r2SCAN molecular dynamics predicts that the recoil ejection of Cl from the surface of amorphous HfO$_{2}$ with 6.7 OH per nm², then with OH replaced by Cl at 1.7 per nm² (Cl sitting 2.32 Å below the top atom, 2-fold coordinated to substrate Hf, one run after a 6.859 eV kick straight out along the normal, lateral cell area 1.19 nm², 0 K) (remark: a learned potential made the glass) has an atomic-sphere magnetic moment of the Cl at t = 8.74 fs of 0.00 μ_B, an atomic-sphere magnetic moment of the Cl at t = 17.74 fs of 0.00 μ_B, an atomic-sphere magnetic moment of the Cl at t = 26.74 fs of 0.00 μ_B, an atomic-sphere magnetic moment of the Cl at t = 37.24 fs of 0.00 μ_B, an atomic-sphere magnetic moment of the Cl at t = 47.74 fs of 0.00 μ_B and an atomic-sphere magnetic moment of the Cl at t = 59.74 fs of 0.00 μ_B.